Simulation summary

compound & case & method & result \\
\hline
the second transition state in the aqueous cleavage of the Ta-O bond of TaO(OH)2-OTaO(OH)2 (a cluster model of Ta2O5) by HBr & 3 further explicit waters, etchant at 1 mol/L, its parts already together, a path on which the metal first binds the new group; at this point: Ta-O breaks & ωB97M-V/SMD//B3LYP-D4 & Wiberg bond order (WBO) of the tantalum–oxygen bond to the leaving group 0.05; charge of the central Ta in Knizia's intrinsic atomic orbital scheme 1.82 e; intrinsic atomic orbital (IAO) charge of the departing oxygen -0.81 e \\
first transition state in the aqueous cleavage of the Ta-O bond of TaO(OH)2-OTaO(OH)2 (a cluster model of Ta2O5) by NH2OH (by its O) & 3 further explicit waters, etchant at 1 mol/L, a path on which the metal first binds the new group; at this point: Ta-O forms and H transfer & ωB97M-V/SMD//B3LYP-D4 & Wiberg bond order (WBO) of the tantalum–oxygen bond to the leaving group 0.91; charge of the central Ta in Knizia's intrinsic atomic orbital scheme 2.00 e; intrinsic atomic orbital (IAO) charge of the departing oxygen -0.83 e; WBI of the forming Ta–O bond 0.08 \\
first transition state in the aqueous cleavage of the Ta-O bond of TaO(OH)2-OTaO(OH)2 (a cluster model of Ta2O5) by HO2⁻ (keeping its O-O bond) & 3 further explicit waters, etchant at 1 mol/L, a path on which the metal first binds the new group; at this point: Ta-O forms & ωB97M-V/SMD//B3LYP-D4 & Wiberg bond order (WBO) of the tantalum–oxygen bond to the leaving group 0.52; charge of the central Ta in Knizia's intrinsic atomic orbital scheme 1.94 e; intrinsic atomic orbital (IAO) charge of the departing oxygen -0.81 e; WBI of the forming Ta–O bond 0.05 \\
intermediate species in Ta–O bond rupture via HBr attack on TaO(OH)2-OTaO(OH)2 (a molecular model of Ta2O5) in aqueous medium & 3 further explicit waters, etchant at 1 mol/L, its parts already together, a path on which the metal first binds the new group; at this point: with the bond whole and a new group other than water on the metal & ωB97M-V/SMD//B3LYP-D4 & Wiberg bond order (WBO) of the tantalum–oxygen bond to the leaving group 0.47; charge of the central Ta in Knizia's intrinsic atomic orbital scheme 1.81 e; intrinsic atomic orbital (IAO) charge of the departing oxygen -0.81 e; Ta-Br WBO (newly formed bond) 0.57 \\
the first transition state in the aqueous cleavage of the Ta-O bond of TaO(OH)2-OTaO(OH)2 (a cluster model of Ta2O5) by Cl⁻ & 3 further explicit waters, etchant at 1 mol/L, a path on which the metal first binds the new group; at this point: Ta-Cl forms & ωB97M-V/SMD//B3LYP-D4 & Wiberg bond order (WBO) of the tantalum–oxygen bond to the leaving group 0.46; charge of the central Ta in Knizia's intrinsic atomic orbital scheme 1.93 e; intrinsic atomic orbital (IAO) charge of the departing oxygen -0.80 e; WBI of the forming Ta–Cl bond 0.08 \\
the second intermediate in the aqueous cleavage of the Ta-O bond of TaO(OH)2-OTaO(OH)2 (a cluster model of Ta2O5) by two HF & 3 further explicit waters, etchant at 1 mol/L, its parts already together, a path on which the metal first binds the new group; at this point: with the bond whole and a new group other than water on the metal & ωB97M-V/SMD//B3LYP-D4 & Wiberg bond order (WBO) of the tantalum–oxygen bond to the leaving group 0.67; charge of the central Ta in Knizia's intrinsic atomic orbital scheme 1.96 e; intrinsic atomic orbital (IAO) charge of the departing oxygen -0.81 e \\